## tetragonal Ca<sub>2</sub>AgAu<sub>3</sub>Sn<sub>4</sub> (No. 115)
r2SCAN results
reflectance (450 nm): 49 %
reflectance (550 nm): 46 %
reflectance (633 nm): 45 %
reflectance (650 nm): 48 %

## cubic La<sub>3</sub>AlO (No. 221)
r2SCAN+rVV10 results
reflectance (450 nm): 63 %
reflectance (550 nm): 59 %
reflectance (633 nm): 67 %
reflectance (650 nm): 67 %

## Nb2Rh9Cu (P4/mmm)
r2SCAN results
reflectance (450 nm): 66 %
reflectance (550 nm): 66 %
reflectance (633 nm): 67 %
reflectance (650 nm): 67 %

## tetragonal Sr<sub>2</sub>Rh<sub>4</sub>InGe<sub>3</sub> (No. 115)
r2SCAN results
reflectance (450 nm): 50 %
reflectance (550 nm): 54 %
reflectance (633 nm): 59 %
reflectance (650 nm): 60 %

## ScGaGe (Cmmm)
r2SCAN results
reflectance (450 nm): 58 %
reflectance (550 nm): 58 %
reflectance (633 nm): 62 %
reflectance (650 nm): 62 %

## rhombohedral Pt<sub>2</sub>Te<sub>4</sub>Cl (No. 166)
r2SCAN+rVV10 results
reflectance (450 nm): 60 %
reflectance (550 nm): 57 %
reflectance (633 nm): 54 %
reflectance (650 nm): 54 %

## cubic Ba<sub>2</sub>ScHfSe<sub>6</sub> (No. 225)
r2SCAN+rVV10 results
reflectance (450 nm): 32 %
reflectance (550 nm): 28 %
reflectance (633 nm): 28 %
reflectance (650 nm): 27 %

## tetragonal Pd<sub>4</sub>Pt<sub>5</sub>Zn (No. 123)
r2SCAN results
reflectance (450 nm): 67 %
reflectance (550 nm): 73 %
reflectance (633 nm): 74 %
reflectance (650 nm): 75 %

## tetragonal Mg<sub>2</sub>Ag<sub>9</sub>Ga (No. 123)
r2SCAN results
reflectance (450 nm): 53 %
reflectance (550 nm): 77 %
reflectance (633 nm): 88 %
reflectance (650 nm): 89 %

## Eu2SnS4 (Pbam)
r2SCAN+rVV10 results
reflectance (450 nm): 24 %
reflectance (550 nm): 23 %
reflectance (633 nm): 21 %
reflectance (650 nm): 20 %

## orthorhombic La<sub>4</sub>Ni<sub>3</sub>Rh (No. 25)
r2SCAN results
reflectance (450 nm): 54 %
reflectance (550 nm): 58 %
reflectance (633 nm): 58 %
reflectance (650 nm): 57 %

## orthorhombic In<sub>3</sub>Ga<sub>11</sub> (No. 71)
r2SCAN results
reflectance (450 nm): 89 %
reflectance (550 nm): 89 %
reflectance (633 nm): 88 %
reflectance (650 nm): 88 %

## tetragonal Ca<sub>2</sub>NiAl<sub>4</sub>Ge<sub>2</sub> (No. 139)
r2SCAN results
reflectance (450 nm): 55 %
reflectance (550 nm): 49 %
reflectance (633 nm): 49 %
reflectance (650 nm): 49 %

## hexagonal ScNi<sub>3</sub>Al<sub>2</sub> (No. 191)
r2SCAN results
reflectance (450 nm): 40 %
reflectance (550 nm): 53 %
reflectance (633 nm): 57 %
reflectance (650 nm): 59 %

## tetragonal Mg<sub>3</sub>CuGa<sub>12</sub> (No. 123)
r2SCAN results
reflectance (450 nm): 86 %
reflectance (550 nm): 86 %
reflectance (633 nm): 89 %
reflectance (650 nm): 90 %

## tetragonal Pt<sub>5</sub>ZnTe (No. 123)
r2SCAN results
reflectance (450 nm): 61 %
reflectance (550 nm): 72 %
reflectance (633 nm): 71 %
reflectance (650 nm): 71 %

## orthorhombic Y<sub>2</sub>ScCu<sub>4</sub>Si<sub>4</sub> (No. 71)
r2SCAN results
reflectance (450 nm): 48 %
reflectance (550 nm): 47 %
reflectance (633 nm): 51 %
reflectance (650 nm): 52 %

## rhombohedral Hf<sub>2</sub>AlC (No. 166)
r2SCAN results
reflectance (450 nm): 47 %
reflectance (550 nm): 49 %
reflectance (633 nm): 49 %
reflectance (650 nm): 49 %

## cubic Ca<sub>3</sub>Pd<sub>4</sub>Ga<sub>4</sub> (No. 217)
r2SCAN results
reflectance (450 nm): 50 %
reflectance (550 nm): 49 %
reflectance (633 nm): 72 %
reflectance (650 nm): 74 %

## orthorhombic VNiIr<sub>6</sub> (No. 69)
r2SCAN results
reflectance (450 nm): 72 %
reflectance (550 nm): 73 %
reflectance (633 nm): 74 %
reflectance (650 nm): 74 %

## Sc2IrAl (P4/mmm)
r2SCAN results
reflectance (450 nm): 51 %
reflectance (550 nm): 52 %
reflectance (633 nm): 56 %
reflectance (650 nm): 56 %

## Sc2TiRh3 (Cmmm)
r2SCAN results
reflectance (450 nm): 39 %
reflectance (550 nm): 43 %
reflectance (633 nm): 49 %
reflectance (650 nm): 51 %

## hexagonal Ca<sub>3</sub>ZnAl<sub>3</sub>Ge<sub>2</sub> (No. 189)
r2SCAN results
reflectance (450 nm): 57 %
reflectance (550 nm): 58 %
reflectance (633 nm): 59 %
reflectance (650 nm): 60 %

## tetragonal NiRh<sub>4</sub>In<sub>5</sub> (No. 123)
r2SCAN results
reflectance (450 nm): 42 %
reflectance (550 nm): 47 %
reflectance (633 nm): 50 %
reflectance (650 nm): 50 %

## tetragonal Mg<sub>2</sub>ZrRh (No. 139)
r2SCAN results
reflectance (450 nm): 51 %
reflectance (550 nm): 53 %
reflectance (633 nm): 54 %
reflectance (650 nm): 55 %

## monoclinic Mg<sub>2</sub>In<sub>6</sub>Bi (No. 12)
r2SCAN results
reflectance (450 nm): 87 %
reflectance (550 nm): 87 %
reflectance (633 nm): 87 %
reflectance (650 nm): 87 %

## hexagonal Hf<sub>6</sub>CuAl<sub>2</sub> (No. 189)
r2SCAN results
reflectance (450 nm): 55 %
reflectance (550 nm): 57 %
reflectance (633 nm): 56 %
reflectance (650 nm): 55 %

## trigonal Fe<sub>2</sub>Rh (No. 164)
r2SCAN results
reflectance (450 nm): 55 %
reflectance (550 nm): 54 %
reflectance (633 nm): 59 %
reflectance (650 nm): 58 %

## trigonal Cm<sub>2</sub>SiI<sub>2</sub> (No. 164)
r2SCAN+rVV10 results
reflectance (450 nm): 21 %
reflectance (550 nm): 25 %
reflectance (633 nm): 21 %
reflectance (650 nm): 22 %

## WO2I2 (P4/mmm)
r2SCAN+rVV10 results
reflectance (450 nm): 34 %
reflectance (550 nm): 48 %
reflectance (633 nm): 53 %
reflectance (650 nm): 53 %

## Zr6CoNi (I4/mmm)
r2SCAN results
reflectance (450 nm): 53 %
reflectance (550 nm): 58 %
reflectance (633 nm): 63 %
reflectance (650 nm): 64 %

## monoclinic Y<sub>5</sub>HfAs<sub>6</sub> (No. 12)
r2SCAN results
reflectance (450 nm): 38 %
reflectance (550 nm): 38 %
reflectance (633 nm): 37 %
reflectance (650 nm): 37 %